Q: What does DFT-PBEsol give for Li2VSe2 [P-4m2] (spins alternating (100) planes)?
A: The net magnetization is 0.00 μB/atom.

Q: What does DFT-PBE give for ilmenite TiFeO3 [R-3] (+2.4% biaxial strain in the (0001) plane, other dimensions held)?
A: The net magnetization is 0.80 μB/atom.

Task: estimate the DFT-PBE result for SrPbRu₂O₆ [I-42m, #121].
Answer: net magnetization 0.32 μB/atom

Q: What does DFT-PBE give for KNiF3 [P4/mmm]?
A: The net magnetization is 0.00 μB/atom.

Task: estimate the r2SCAN+rVV10 result for Fe [Fm-3m, #225] (opposite spins on successive (001) layers) (remark: doubtful).
Answer: net magnetization 0.00 μB/atom
In experiments on Fe (Im-3m), the saturation moment per atom is 2.22 μB (bulk).

Task: estimate the DFT-r2SCAN result for CrTi₆C₄Al [P-6m2, #187] (-0.5% (0001) biaxial strain).
Answer: net magnetization 0.19 μB/atom

Q: What does DFT-PBE give for Ti₃VO₆ [Pm, #6]?
A: The net magnetization is 0.02 μB/atom.

Q: What does DFT (LDA) give for a sheet of CrI3?
A: The net magnetization is 0.75 μB/atom.